{"formula": "FeMnMgO4", "sg": "P4122", "xc": "r2SCAN+U", "mean Bader effective charge Q_B of Mg [e]": 1.75, "mean Bader effective charge Q_B of Mn [e]": 1.83, "mean Bader effective charge Q_B of Fe [e]": 1.91, "mean Bader effective charge Q_B of O [e]": -1.37}